First-principles data

the ScSi(001)/Ru7B3(0001) interface was studied in r2SCAN+rVV10, where its ideal work of separation (W_sep) equals 4.06 J m-2, its shortest interatomic distance across the interface equals 2.33 Å and its work function difference (film minus the substrate) equals -1.06 eV.

Within r2SCAN+rVV10, the NaF(100)/Cs2HgO2(001) interface is found to have an ideal work of separation (W_sep) of 0.352 J m-2, a shortest interatomic distance across the interface of 2.42 Å and an interface dipole potential step ΔV of 1.74 eV.